Computed values

## HfV2WN2 [P4mm], (110)-oriented surface, 6.5 Å thin film
r²SCAN results
surface energy: 2.14 J m-2